{"compound": "ZrO2 in the tetragonal P42/nmc structure with Cd replacing 9.38% of the cations, charge-balanced by vacancies on 4.69% of the O sites", "system": "stress-free, Zr29Cd3O61 SQS supercell, one configuration", "method": "r²SCAN+rVV10", "remark": "the tetragonal cell is distorted, and is tetragonal only on average", "effective coordination of Cd atoms": 6.3, "d_mean(Cd), bond length [Å]": 2.313, "effective coordination of Zr atoms": 6.8, "d_mean(Zr), bond length [Å]": 2.152, "effective coordination of O atoms": 3.5, "d_mean(O), bond length [Å]": 2.162}